When the thermal ALD process for MoSi2 with MoF6 as the first precursor and SiH3N(CH3)2 as the second reactant on Si-terminated tetragonal MoSi2(112) (doses: 10 Pa for 2 s then 100 Pa for 10 s, with 5 s purges) is calculated with a mean-field microkinetic model on optB88-vdW//rev-vdW-DF2 (worse than guessing on published processes) (remark: this model missed its lab check; some by-products' volatility is assumed; saturation is unsure, as dense layers rebuild the surface; a dose's limit may be the assumed depth at some temperatures), the top of the ALD temperature window over a 50 to 400 °C sweep is 250 °C.

When thermal ALD of Ni on Ni(111) using Ni(dmap)2 followed by H2O2 (doses: 10 Pa for 2 s then 100 Pa for 10 s, with 5 s purges, dmap: 1-dimethylamino-2-propoxide) is calculated with a mean-field microkinetic model on r2SCAN+rVV10//rev-vdW-DF2 (worse than guessing on published processes) (remark: this model missed its lab check; the model has no sink for the precursor's carbon, so any that stays limits growth; no sign that the precursor is stable), the top of the ALD temperature window over a 50 to 400 °C sweep is 400 °C.